formula & symmetry & functional & result \\
\hline
ordered Cd0.2Hg0.2Mg0.3Zn0.3Se & Pm & HSE & median energy of the optical transitions 6.058 eV \\
scandium orthoniobate (ScNbO4) & I41/a & GGA-PBEsol & median energy of the optical transitions 7.098 eV; hole mass (harmonic mean over directions) 1.717 m_e \\
Te3SeO8 & Pm & rev-vdW-DF2 & median energy of the optical transitions 5.807 eV \\
BaTaNO2 & Imma & HSE & median energy of the optical transitions 7.186 eV \\
BaLuCuS3 & Cmcm & r²SCAN & median energy of the optical transitions 6.167 eV \\
Mg2SbAsSe6 & R3 & SCAN+rVV10 & median energy of the optical transitions 4.519 eV \\
HfGe3O8 & P2 & GGA-PBEsol & median energy of the optical transitions 9.365 eV; energy of mixing from GeO2 and HfO2 in the Pbcn structure 33.94 meV/atom \\
rock-salt potassium bromide & Fm-3m & SCAN & median energy of the optical transitions 9.880 eV \\
CuGaBr4 & C2 & HSE & median energy of the optical transitions 8.968 eV \\
delafossite silver aluminium oxide & R-3m & GGA-PBEsol & median energy of the optical transitions 4.833 eV \\
B8C4Se3S & C2 & DD-r2SCANH & median energy of the optical transitions 7.861 eV \\
Cu2ZnGa2Se5 & Cm & r²SCAN & median energy of the optical transitions 4.572 eV \\